Calculations on PtCoNiAl3 [P4mm] with PBEsol (remark: without LO-TO splitting) yield a top optical phonon of 367 cm⁻¹.